First-principles data

α-Al₂O₃ (R3̄c), P-on-Al substitution (P_Al), charge -3, spin 1/2, about C1 symmetry, nucleus: O with 4 Al at 1.83 to 2.00 Å, 2.82 Å from the atom with the most spin
functional: HSE06 hybrid DFT
remark: this charge is never the stable one
net p spin on the atom (in its PAW sphere): 0.027 electrons

β-Si₃N₄, Si antisite on the N site complexed with the O interstitial (Si_N–Oᵢ), charge 0, spin 1/2, on the N site with 3 Si at a mean 1.74 Å, about C1 symmetry, nucleus: N with 3 Si at 1.69 to 1.75 Å, 2.9 Å from the atom with the most spin
functional: HSE06 hybrid DFT
remark: this charge is never the stable one
net p spin on the atom (in its PAW sphere): 0.024 electrons